First-principles data

[LAK on r2SCAN geometries] amorphous In-Zn oxide (In:Zn = 1:3), O atom (bonded to 4 Zn; 3.13 Å from the defect) at interstitial H (charge -1; as H on metal; nearest metals Zn at 1.7 Å, Zn at 1.7 Å, Zn at 2.6 Å, In at 3.0 Å and Zn at 3.1 Å) (remark: such values missed their lab check; a learned potential made the glass; usually not the lowest form at this charge; includes a lasting rearrangement of the glass; the sign means little, as η is near 1): electric quadrupole coupling constant C_Q of the O-17 nucleus = 2.56 MHz
[harmonic transition-state theory on RPBE//rev-vdW-DF2] elementary step SiH₂N(CH₃)₂* + * → SiHN(CH₃)₂* + H* on tetragonal MoSi₂(112) with Si termination (remark: the surface itself rearranges): log10 of the reverse rate constant in s⁻¹ at 300 °C, per site at unit coverages = 6.2
[r2SCAN-D4//PBE0-D3(BJ)] gas-phase reaction Cd(OtBu)2 → Cd(OtBu) + OtBu (remark: not checked against measurements): bond dissociation enthalpy, ΔH_298 = 271.3 kJ/mol
[rev-vdW-DF2] RuH(PF₃)₂* → RuH(PF₃)* + PF₃* on Ru(0001) (remark: this method missed its lab check; a bond is so stretched that an adsorbate may be little more than its pieces; a ligand is bound by another atom than usual): Ea from the adsorbed reactant = 0.01 eV